Simulation summary

DFT (LDA) gives monoclinic Ca5As4P4 [C2/m, No. 12] a lowest optical-branch frequency at the BZ center (negative for an imaginary mode) of 77.03 1/cm.
SevenNet-l3i5 (machine-learned potential) predicts that cubic MgRhCuSn [F-43m, No. 216] has a lowest optical-branch frequency at the BZ center (negative for an imaginary mode) of 80.23 1/cm.
PET-OMAD-S (machine-learned potential) predicts that tetragonal CaY2As2 [P4/mbm, No. 127] has a lowest optical-branch frequency at the BZ center (negative for an imaginary mode) of 91.82 1/cm.
DFT-PBEsol gives monoclinic Au5Cu4Ga2 [C2/m, No. 12] a lowest optical-branch frequency at the BZ center (negative for an imaginary mode) of 38.41 1/cm.